Computed values

Formula & System & Theory & Remark & Result \\
\hline
the aqueous cleavage of the Si-N bond of Si(OH)F2-NHSiH3 (a cluster model of silicon nitride) by HF with H3PO4 & 3 further explicit waters, etchant at 1 mol/L, its parts already together, an alternative to the lowest path found, associative path & LC-ωPBE-D3(BJ)/SMD//B3LYP-D4 & this method missed its lab check; rough, as a constrained structure stands in for a saddle; ωB97M-V's Si-N barriers are far below those from measured etch rates & Gibbs energy of activation at 25 °C taken as the largest increase from the reactants or any preceding minimum 49.6 kJ mol⁻¹ \\
Si-N bond breaking by OH⁻(aq) in SiCN modeled as a SiF$_{3}$-N(CH$_{3}$)SiH$_{3}$ cluster & 3 additional explicit water molecules, 1 M etchant, associative pathway, not the lowest path found & ωB97M-V/SMD//B3LYP-D4 & this method missed its lab check; ωB97M-V's Si-N barriers are far below those from measured etch rates & Gibbs energy of activation at 25 °C taken as the largest increase from the reactants or any preceding minimum 56.3 kJ mol⁻¹ \\
HF-mediated oxidation of the Si-Si linkage of cluster SiH$_{2}$(OH)-SiH$_{3}$ (silicon model) by peracetic acid in H2O & stepwise oxidation mechanism, with 3 additional explicit waters, etchant as a preformed complex at 1 M & LC-ωPBE-D3(BJ)/SMD//B3LYP-D4 & this method missed its lab check & Gibbs energy of activation at 25 °C taken as the largest increase from the reactants or any preceding minimum 98.9 kJ mol⁻¹; log10 of the pseudo-first-order Eyring rate constant per bond in s⁻¹ at 25 °C and 1 mol/L preassociated etchant -4.5 \\
Ga-As bond breaking by OH⁻(aq) in GaAs modeled as a GaCl$_{2}$(H$_{2}$O)-AsH$_{2}$ cluster & 3 explicit H2O added, c(etchant) = 1 mol/L, alternative path other than the lowest found, hydrolysis & r2SCAN-D4/SMD//B3LYP-D4 & this method missed its lab check; the metal has fewer neighbors than in many solids, so may react far more easily than its film; the metal may hold too few waters; ωB97M-V's barriers on metals are below measured ones & Gibbs energy of activation at 25 °C taken as the largest increase from the reactants or any preceding minimum 107.2 kJ mol⁻¹ \\
Ge–H bond of GeH(SiH$_{3}$)$_{2}$–H, a SiGe cluster model, cleaved by acid hydrolysis with H$_{3}$O⁺ in water & 3 more waters included explicitly, 1 mol dm⁻³ etchant, proceeds directly with no adduct & PBE0-D3(BJ)/SMD//B3LYP-D4 & this method missed its lab check; ωB97M-V's barriers for Ge and SiGe are far above those from measured etch rates & Gibbs energy of activation at 25 °C taken as the largest increase from the reactants or any preceding minimum 145.6 kJ mol⁻¹; decadic logarithm of the Eyring–Polanyi rate per bond in s⁻¹ at 25 °C with etchant at 1 mol dm⁻³ -12.7 \\
the aqueous cleavage of the Sc-O bond of ScCl2(H2O)-OSc(OH)2(H2O) (a cluster model of Sc2O3) by HCl & 3 further explicit waters, etchant at 1 mol/L, its parts already together, a path on which the metal first binds the new group & LC-ωPBE-D3(BJ)/SMD//B3LYP-D4 & this method missed its lab check; the metal has fewer neighbors than in many solids, so may react far more easily than its film; the metal may hold too few waters; ωB97M-V's barriers on metals are below measured ones; forms with a further bridge, which can be much lower, were left out & Gibbs energy of activation at 25 °C taken as the largest increase from the reactants or any preceding minimum 58.5 kJ mol⁻¹; log10 of the pseudo-first-order Eyring rate constant per bond in s⁻¹ at 25 °C and 1 mol/L preassociated etchant 2.5 \\
the aqueous cleavage of the Si-O bond of Si(OSiH3)3-OH (a cluster model of SiO2) by HO2⁻ (keeping its O-O bond) & 3 further explicit waters, etchant at 1 mol/L, an alternative to the lowest path found, associative path & ωB97M-V/SMD//B3LYP-D4 & this method missed its lab check & Gibbs energy of activation at 25 °C taken as the largest increase from the reactants or any preceding minimum 74.4 kJ mol⁻¹ \\
the aqueous cleavage of the Si-O bond of SiF-O at a corner of the cage Si4O6, whose other corners bear H (a cluster model of SiO2) by F⁻ & 3 further explicit waters, etchant at 1 mol/L, associative path & LC-ωPBE-D3(BJ)/SMD//B3LYP-D4 & this method missed its lab check & Gibbs energy of activation at 25 °C taken as the largest increase from the reactants or any preceding minimum 40.0 kJ mol⁻¹; decadic logarithm of the Eyring–Polanyi rate per bond in s⁻¹ at 25 °C with etchant at 1 mol dm⁻³ 5.8 \\
the aqueous cleavage of the Sn-O bond of Sn(OH)3-OSn(OH)2CH3 (a cluster model of a tin-oxo resist) by F⁻ & 3 further explicit waters, etchant at 1 mol/L, an alternative to the lowest path found, a path on which the metal first binds the new group & LC-ωPBE-D3(BJ)/SMD//B3LYP-D4 & this method missed its lab check; the metal has fewer neighbors than in many solids, so may react far more easily than its film; the metal may hold too few waters; ωB97M-V's barriers on metals are below measured ones; forms with a further bridge, which can be much lower, were left out & Gibbs energy of activation at 25 °C taken as the largest increase from the reactants or any preceding minimum 56.9 kJ mol⁻¹ \\
the aqueous cleavage of the Si-O bond of Si(CH3)(OH)2-OSiH3 (a cluster model of a low-k organosilicate) by HF2⁻ & 4 further explicit waters, etchant at 1 mol/L, associative path & ωB97M-V/SMD//B3LYP-D4 & this method missed its lab check & Gibbs energy of activation at 25 °C taken as the largest increase from the reactants or any preceding minimum 57.3 kJ mol⁻¹; decadic logarithm of the Eyring–Polanyi rate per bond in s⁻¹ at 25 °C with etchant at 1 mol dm⁻³ 2.7; log10 of the bimolecular Eyring rate constant per bond (L mol⁻¹ s⁻¹, 25 °C, dilute limit) 2.7 \\
Si–O bond cleavage in Si(OSiH$_{3}$)$_{2}$(OH)-OH (a cluster model of SiO$_{2}$) by aqueous F⁻ in the presence of NH$_{4}$⁺ & associative route in 1 M pre-associated etchant with 3 extra explicit solvent waters & ωB97M-V/SMD//B3LYP-D4 & this method missed its lab check & Gibbs energy of activation at 25 °C taken as the largest increase from the reactants or any preceding minimum 61.0 kJ mol⁻¹; log10 of the pseudo-first-order Eyring rate constant per bond in s⁻¹ at 25 °C and 1 mol/L preassociated etchant 2.1 \\
Ge-Ge bond breaking by HF in aqueous germanium etching (cluster model GeH$_{2}$(GeH$_{3}$)-GeH$_{3}$) & extra explicit waters: 6, etchant: 1 M, mechanism: direct (no adduct), path: alternative to the lowest found & ωB97M-V/C-PCM//B3LYP-D4 & this method missed its lab check; rough, as a constrained structure stands in for a saddle; ωB97M-V's barriers for Ge and SiGe are far above those from measured etch rates & Gibbs energy of activation at 25 °C taken as the largest increase from the reactants or any preceding minimum 178.8 kJ mol⁻¹ \\